1. iron oxide (Fe11O12) (P-1, #2): r²SCAN+U and HSE06 low-frequency dielectric constant 17.7
2. orthorhombic Al2Mo3O12: r2SCAN meta-GGA low-frequency dielectric constant 6.6
3. magnesium mercury zinc selenide (Mg2HgZnSe4) (I-42m, #121): r²SCAN and r²SCAN+rVV10 low-frequency dielectric constant 10.0
4. matlockite (PbClF) (P4/nmm): r2SCAN meta-GGA low-frequency dielectric constant 44.8
5. potassium titanium fluoride (K2TiF5) (Pnma, #62): r²SCAN+U and HSE06 low-frequency dielectric constant 7.6
6. ordered Sr0.2Ca0.8Te (I4/mmm, #139): r²SCAN and r²SCAN+rVV10 low-frequency dielectric constant 11.3
7. yttrium gallium sulfide (YGaS3) (Ama2, #40): r²SCAN and r²SCAN+rVV10 low-frequency dielectric constant 9.3
8. yttrium ruthenium oxide (Y3RuO7) (Amm2, #38): r²SCAN and HSE06 low-frequency dielectric constant 24.9
9. SrCaF4 (I41/amd): r2SCAN meta-GGA low-frequency dielectric constant 7.2
10. strontium gold rhodium oxide (Sr2AuRhO6) (C2/m, #12): PBEsol+U low-frequency dielectric constant 18.1
11. HIO3 (P212121): r²SCAN and r²SCAN+rVV10 low-frequency dielectric constant 9.5 [measured: static permittivity = 7.5 (at 1 kHz)]
12. Cs2Cd(SeO3)2 (R-3m, #166): r2SCAN meta-GGA low-frequency dielectric constant 7.7